Computed values

Be(OH)F [C2]
functional: r2SCAN
net magnetic moment: 0.00 μB/atom

Tl<sub>2</sub>Se<sub>3</sub>Cl<sub>2</sub> [P2]
functional: r2SCAN+rVV10
density: 6.03 g/cm³
cohesive energy: 2.86 eV/atom

YSiBr [P-3m1]
functional: r2SCAN+rVV10
volume: 24.5 Å³/atom

2H-LiNbS<sub>2</sub>
functional: r2SCAN+rVV10
hole mass in the heaviest direction: 0.63 mₑ
holes' distance to the next band at their edge: 1.01 eV
electrons' least distance to the next band, among the states near their edge: 0.48 eV
least vertical distance from the holes' band to the next, near its edge: 0.67 eV